Computed values

According to DFT-r2SCAN, the BaO3 (2 1 0) surface (P-42_1m) has a surface energy of 0.78 J/m².